Computed values

rhombohedral GaF₃ (011̄2) on top of tetragonal TeO₂ (100) / r2SCAN+rVV10 with HSE06 band edges / valence offset (film less substrate) -6.87 eV / conduction offset (film less substrate) -3.23 eV
cubic ZrO₂ (111) on top of trigonal Ac₂O₃ (0001) / r2SCAN+rVV10 with HSE06 band edges / valence offset (film less substrate) -1.68 eV / conduction offset (film less substrate) -1.57 eV
tetragonal ZnSiAs₂ (100) on top of cubic CuBr (100), fit 2 / r2SCAN+rVV10 with dielectric-dependent hybrid r2SCAN band edges (remark: this method missed its lab check) / valence offset (film less substrate) 0.33 eV / conduction offset (film less substrate) -0.58 eV
hexagonal BN (0001) on top of cubic FeSi (110) / r2SCAN+rVV10 with HSE06 band edges / valence offset (film less substrate) -1.30 eV / conduction offset (film less substrate) 2.76 eV
cubic SiGe (110) on top of cubic ScPdSb (110) / r2SCAN+rVV10 with HSE06 band edges / valence offset (film less substrate) -0.18 eV / conduction offset (film less substrate) 0.43 eV
P21/m ZrSe3(001) on Pnma YAlO3(001) / r2SCAN+rVV10 with HSE06 band edges / valence offset (film less substrate) 1.51 eV / conduction offset (film less substrate) -4.90 eV
Cm AlGa3N4(010) [wurtzite (11-20)] on Pm-3m LaAlO3(100) / r2SCAN+rVV10 with HSE06 band edges / valence offset (film less substrate) 1.49 eV / conduction offset (film less substrate) 0.35 eV
trigonal BaMg₂Sb₂ (0001) on top of tetragonal Cu₂CdGeSe₄ (001) / r2SCAN+rVV10 with HSE06 band edges / valence offset (film less substrate) 0.61 eV / conduction offset (film less substrate) 0.94 eV
tetragonal ZrO₂ (001) on top of tetragonal BaCu₂O₂ (001) / r2SCAN+rVV10 with HSE06 band edges / valence offset (film less substrate) -4.52 eV / conduction offset (film less substrate) -1.41 eV
R3m BaTiO3(11-20) on Fm-3m CaF2(110) / r2SCAN+rVV10 with HSE06 band edges / valence offset (film less substrate) 2.94 eV / conduction offset (film less substrate) -2.89 eV
tetragonal InGaP₂ (112) [zincblende (110)] on top of cubic Si (110), fit 2 / hybrid DFT (HSE06) (remark: not checked against measurements) / valence offset (film less substrate) -0.21 eV / conduction offset (film less substrate) 0.46 eV
tetragonal OsAl₂ (001) on top of cubic MgRh₂O₄ (100) / r2SCAN+rVV10 with HSE06 band edges / valence offset (film less substrate) 0.98 eV / conduction offset (film less substrate) -1.10 eV